First-principles data

Compound & Functional & Remark & Energy of the singlet relative to the triplet [kJ/mol] \\
\hline
gaseous Re(N(CH3)2)Cl4 & PW6B95-D3(BJ)//ωB97X-D3(BJ) & the singlet is spin-contaminated, so the true gap may be twice this; strong spin-orbit coupling is left out & 28.8 \\
gaseous Rh(C2H5)Cl3I & PW6B95-D3(BJ)//ωB97X-D3(BJ) & a species has a lower, rearranged form & 23.0 \\
gaseous RhClF2 & PW6B95-D3(BJ)//ωB97X-D3(BJ) & the singlet is spin-contaminated, so the true gap may be twice this & 31.7 \\
gaseous CrO(OH)Cl2I & PW6B95-D3(BJ)//ωB97X-D3(BJ) & the singlet is spin-contaminated, so the true gap may be twice this; hybrids probably favor this open-shell state too much & 1.4 \\
gaseous Pt(NH2)F5 & PW6B95-D3(BJ)//ωB97X-D3(BJ) & the singlet is spin-contaminated, so the true gap may be twice this; strong spin-orbit coupling is left out & 4.5 \\